DFT results

## FeTi₂O₅ (Cmcm)
r²SCAN+U results
net spin moment: 0.00 μB per atom

## Mg2Cd3SiO4(PO4)2 (I41/acd)
r²SCAN+rVV10 results
bulk modulus: 150 GPa

## SrCaU₂O₈ (P2/m)
HSE06 results
calculated lowest direct bandgap: 3.66 eV

## HfRe (Pm3̄m), (211) surface
PBEsol results
E_surf: 3.06 J/m2

## LaCu₂O₄ (C2/c), (110) surface
r²SCAN+U+rVV10 results
remark: may be polar
E_surf: 1.57 J/m2

## Fe₃Pd (P4/nmm), (001) surface, sites: 1
RPA, on RPBE's structures results
E_ads(H) from the RPA: -0.01 eV

## Os2B3 (P-6m2)
r2SCAN results
volume: 9.6 A^3/atom

## KBa₆TiRu₄O₁₈ (P3̄m1)
r²SCAN+rVV10 results
volume: 14.5 A^3/atom

## Rb₂CdO₂ (P2₁/c)
r2SCAN results
bulk modulus: 43 GPa

## Nd₃Cu₂Hf(PO₄)(SO₄)₃(TeO₃)₄ (P1)
r²SCAN+U results
formation enthalpy: -2.13 eV/atom

## Hf₂As (Pnnm)
r2SCAN results
formation enthalpy: -0.90 eV/atom

## ErPt₂ Laves phase, compare: mixture
BEEF-vdW against the same mixture results
reaction energy for formation from competing phases with the BEEF-vdW functional: 88 meV/atom

## AuTi₁₅O₃₂ (C2/m)
r²SCANh results
formation enthalpy: -3.11 eV/atom

## olivine-type LiScSiO₄
r2SCAN results
formation enthalpy: -3.23 eV/atom

## Cs₈Zr₃Ti₁₁GeTaAsO₃₅ (P1)
r2SCAN results
volume: 17.9 A^3/atom

## MgZn₃Te₄ (I4̄2m), (102) surface
RPBE results
remark: relaxed again to a volume 9% larger than its try's
RPBE ΔE_ads(*H): 1.54 eV